Simulation summary

PET-OMAD-S (machine-learned potential) predicts that Al5 As2 In1 N1 P3 (Pm) has a V/N of 20.0 Å³ per atom. r2SCAN meta-GGA gives InGa4Al2As7 (R3m) a V/N of 23.6 Å³ per atom. r2SCAN meta-GGA gives Si1 Sn1 (I-4) (-0.8% biaxial strain in the (001) plane) a V/N of 26.6 Å³ per atom. MACE-MPA-0 (machine-learned potential) gives CoAgAl6 (P-6m2) a V/N of 15.9 Å³ per atom. vdW-DF3-opt1 gives WHfS4 (Cmm2) a V/N of 19.5 Å³ per atom. MACE-MPA-0 (machine-learned potential) gives LuAlB2O6 (R-3) (+0.8% biaxial strain in the (0001) plane) a V/N of 9.6 Å³ per atom. DFT (PBEsol) predicts that Au2HgSiSeTe3 (P1) has a V/N of 28.7 Å³ per atom. PET-OMat-S (machine-learned potential) gives Ag1 Te2 Y1 (I-42d) a V/N of 37.6 Å³ per atom.